Simulation summary

(Mg, Ti) co-doped layered hexagonal GaN with 16.7% Mg and 16.7% Ti on the cation sites, layers held flat, lattice-matched in plane to wurtzite (0001), biaxially strained by 0%, one SQS supercell (Ga32Mg8Ti8N48); r²SCAN+rVV10; effective coordination number of Ga 3.2; mean bond length of Ga 1.863 Å; effective coordination number of Mg 3.6; mean bond length of Mg 1.980 Å; effective coordination number of Ti 3.7; mean bond length of Ti 1.897 Å
sphalerite-type GaN with Li and P occupying 4.17% and 4.17% of the cation sublattice, respectively, no applied stress, one SQS realization with cell contents Ga44Li2P2N48; r²SCAN+rVV10; effective coordination number of Ga 3.9; mean bond length of Ga 1.939 Å; effective coordination number of P 4.0; mean bond length of P 1.683 Å; effective coordination number of Li 3.8; mean bond length of Li 1.993 Å
arsenic-substituted GaN in the wurtzite structure at an anion-site concentration of 4.17%, unstrained Ga48N46As2 supercell; r²SCAN+rVV10; effective coordination number of Ga 3.9; mean bond length of Ga 1.956 Å; effective coordination number of N 4.0; mean bond length of N 1.952 Å; effective coordination number of As 4.1; mean bond length of As 2.298 Å
P42/nmc tetragonal HfO2 containing 9.38% gallium and 9.38% vanadium on the metal sites, no applied stress, one SQS realization with cell contents Hf26Ga3V3O64; r²SCAN+rVV10 (remark: the tetragonal cell is distorted, and is tetragonal only on average); effective coordination number of Ga 4.0; mean bond length of Ga 1.874 Å; effective coordination number of Hf 6.3; mean bond length of Hf 2.113 Å; effective coordination number of V 4.6; mean bond length of V 1.798 Å
rock-salt GaN co-doped with 8.33 at.% Li and 16.7 at.% Ti (cation basis), no applied stress, one SQS realization with cell contents Ga36Ti8Li4N48; r²SCAN+rVV10; effective coordination number of Ga 5.8; mean bond length of Ga 2.098 Å; effective coordination number of Li 6.0; mean bond length of Li 2.204 Å; effective coordination number of Ti 5.5; mean bond length of Ti 2.059 Å
antipolar orthorhombic Pbca Hf0.5Zr0.5O2 with a gallium cation fraction of 12.5% and a compensating oxygen-vacancy concentration of 3.12% of O sites, epitaxial constraint: polar phase (001), biaxial strain +2%, orientation of lowest energy for this phase, 1 SQS, Hf14Zr14Ga4O62; r²SCAN+rVV10; effective coordination number of Ga 5.5; mean bond length of Ga 2.028 Å; effective coordination number of Hf 6.4; mean bond length of Hf 2.130 Å; effective coordination number of Zr 6.6; mean bond length of Zr 2.157 Å
P42/nmc tetragonal Hf0.5Zr0.5O2 containing 6.25% gallium and 6.25% phosphorus on the metal sites, no applied stress, one SQS realization with cell contents Hf14Zr14Ga2P2O64; r²SCAN+rVV10 (remark: the tetragonal cell is distorted, and is tetragonal only on average); effective coordination number of Ga 4.9; mean bond length of Ga 1.934 Å; effective coordination number of Hf 6.3; mean bond length of Hf 2.117 Å; effective coordination number of Zr 6.6; mean bond length of Zr 2.142 Å
wurtzite GaN with 25% Zn and 25% Sn on the cation sublattice, no applied stress, one SQS realization with cell contents Ga24Zn12Sn12N48; r²SCAN+rVV10; effective coordination number of Ga 3.9; mean bond length of Ga 1.954 Å; effective coordination number of Zn 3.9; mean bond length of Zn 2.029 Å; effective coordination number of Sn 3.9; mean bond length of Sn 2.057 Å
P42/nmc tetragonal Hf0.5Zr0.5O2 containing 9.38% gallium and 9.38% phosphorus on the metal sites, no applied stress, one SQS realization with cell contents Hf13Zr13Ga3P3O64; r²SCAN+rVV10 (remark: the tetragonal cell is distorted, and is tetragonal only on average); effective coordination number of Ga 4.9; mean bond length of Ga 1.938 Å; effective coordination number of Hf 6.5; mean bond length of Hf 2.129 Å; effective coordination number of Zr 6.3; mean bond length of Zr 2.131 Å
layered hexagonal GaN doped with 33.3 cat% Gd, held flat, lattice-matched in plane to wurtzite (0001), biaxially strained by 0%, one SQS supercell (Ga32Gd16N48); r²SCAN+rVV10; effective coordination number of Ga 3.3; mean bond length of Ga 1.894 Å; effective coordination number of Gd 4.1; mean bond length of Gd 2.239 Å; effective coordination number of N 2.8; mean bond length of N 1.935 Å
(Ca, Zr) co-doped layered hexagonal GaN with 16.7% Ca and 16.7% Zr on the cation sites, layers held flat, lattice-matched in plane to wurtzite (0001), biaxially strained by +2%, one SQS supercell (Ga32Ca8Zr8N48); r²SCAN+rVV10; effective coordination number of Ga 3.4; mean bond length of Ga 1.931 Å; effective coordination number of Ca 4.5; mean bond length of Ca 2.267 Å; effective coordination number of Zr 4.2; mean bond length of Zr 2.088 Å
monoclinic (P21/c) Hf0.25Zr0.75O2 with Ga on 6.25% of the cation sites and compensating vacancies on 1.56% of the O sites, stress-free, one quasi-random Zr23Hf7Ga2O63 cell; r²SCAN+rVV10; effective coordination number of Ga 5.1; mean bond length of Ga 1.985 Å; effective coordination number of Zr 6.5; mean bond length of Zr 2.132 Å; effective coordination number of Hf 6.7; mean bond length of Hf 2.128 Å
sphalerite-type GaN with Sr and Zr occupying 12.5% and 12.5% of the cation sublattice, respectively, no applied stress, one SQS realization with cell contents Ga36Sr6Zr6N48; r²SCAN+rVV10; effective coordination number of Ga 3.9; mean bond length of Ga 1.967 Å; effective coordination number of Zr 3.9; mean bond length of Zr 2.065 Å; effective coordination number of Sr 4.0; mean bond length of Sr 2.400 Å
Hf0.25Zr0.75O2 with the monoclinic P21/c structure, Ga acceptors on 12.5% of the cation sublattice, O-site vacancies (3.12%) providing charge compensation, no applied stress, one SQS realization with cell contents Zr21Hf7Ga4O62; r²SCAN+rVV10; effective coordination number of Ga 5.0; mean bond length of Ga 1.958 Å; effective coordination number of Zr 6.4; mean bond length of Zr 2.127 Å; effective coordination number of Hf 6.6; mean bond length of Hf 2.121 Å
rock-salt GaN co-doped with 8.33 at.% Li and 16.7 at.% Zr (cation basis), no applied stress, one SQS realization with cell contents Ga36Zr8Li4N48; r²SCAN+rVV10; effective coordination number of Ga 5.6; mean bond length of Ga 2.108 Å; effective coordination number of Li 5.7; mean bond length of Li 2.237 Å; effective coordination number of Zr 5.8; mean bond length of Zr 2.182 Å